Computed values

formula	space group	theory	energy of formation [eV/atom]
TiPtSi	Pnma	PET-OMat-S (machine-learned potential)	-1.00